| Compound | Symmetry | Method | Formation energy per atom [eV/atom] | measured |
|---|---|---|---|---|
| Ba2InSbSe5 | Cmc21 | rVV10 | -1.20 | - |
| AlB2-type MgB$_{2}$ | - | r2SCAN+D4 | -0.20 | formation enthalpy = -13.3 kcal/mol (298 K) |
| ferroelectric Sn$_{2}$P$_{2}$S$_{6}$ | - | r2SCAN, corrected for spin-orbit coupling | -0.41 | - |
| SbF$_{3}$ | Ama2, no. 40 | HSE06+D3 | -2.36 | formation enthalpy = -915.5 kJ/mol (orthorhombic, 298 K) |
| Ta$_{2}$CoO$_{6}$ | P4$_{2}$/mnm, no. 136 | DFT-PBEsol | -2.40 | - |
| cubic TiC | - | DFT-HSE06 | -0.98 | formation enthalpy = -184.5 kJ/mol (298 K) |
| Hf$_{2}$La$_{2}$O$_{7}$ pyrochlore | - | DFT (LDA) | -3.88 | - |
| ZrSe3 | P21/m | rev-vdW-DF2 | -1.09 | - |
| InBr | Cmcm, no. 63 | r2SCAN+rVV10 | -0.74 | formation enthalpy = -175.3 kJ/mol (298.15 K) |
| ZnBaP$_{2}$O$_{7}$ | P$\bar{1}$, no. 2 | PBE+D3 | -2.44 | - |
| KSbSe$_{2}$ | P$\bar{1}$, no. 2 | r2SCAN, corrected for spin-orbit coupling | -0.81 | - |
| A15 AlMo$_{3}$ | Pm$\bar{3}$n, no. 223 | DFT-r2SCAN | -0.26 | - |
| BiPdEr | F$\bar{4}$3m, no. 216 | SCAN | -1.09 | - |
| gamma′-AlNi$_{3}$ | Pm$\bar{3}$m, no. 221 | revTPSS | -0.43 | formation enthalpy = -153 kJ/mol (298 K, Knudsen effusion mass spectrometry) |
| delafossite CoPdO2 | R-3m | r2SCAN+D4 | -1.10 | - |
| BiO$_{4}$I | Pca2$_{1}$, no. 29 | vdW-DF2 | -0.88 | - |